DFT results

When spinel MnO₄Rh₂ is calculated with HSE06 hybrid DFT, the net spin moment is 0.00 μB per atom.
We ran r2SCAN meta-GGA on CoNi in R3̄m, No. 166 and found that its net spin moment is 1.27 μB per atom. Measurements on Co0.5Ni0.5 (alloy, Fm-3m) find a saturation moment per atom of 1.14 μB.
When BiSe₄Te in P2/m, No. 10 is calculated with rev-vdW-DF2, the net spin moment is 0.00 μB per atom.
When Mg2TeSe in P-4m2 is calculated with r2SCAN meta-GGA, the net spin moment is 0.00 μB per atom.